{"compound": "AgN4O2Pa3", "space_group": "R-3m, No. 166", "method": "r²SCAN", "bulk modulus B_0 [GPa]": 190}
{"compound": "Be6O8Si", "space_group": "Pmn21, No. 31", "method": "r²SCAN", "bulk modulus B_0 [GPa]": 185}